DFT results

BEEF-vdW on rev-vdW-DF2 geometries predicts that an ordered monolayer of the phosphonic acid C6H6F9O3P (R-PO(OH)2 → RPO3H* + H*, R = 1H,1H,2H,2H-perfluorohexyl, H* on a surface anion) on bare rutile SnO2(110) (2.33 molecules per nm², 1 per cell) (remark: this kind of calculation missed its lab check; sensitive to the slab's thickness; such changes were mostly too negative; protons moved, so the layer isn't quite the equation's product) has a work function shift relative to the uncoated surface, from the vacuum potential step in the absence of band bending of 0.05 eV.